Calculated properties

At the MS2 level, MoIr (P4/mmm) shows a formation energy per atom of -0.30 eV/atom.